We ran r2SCAN meta-GGA on a (10-12) slab of CuGdGe in P6_3/mmc, hexagonal (CuGe termination above 2 Gd) and found that its mean in-plane tensile surface stress is 0.8 N/m.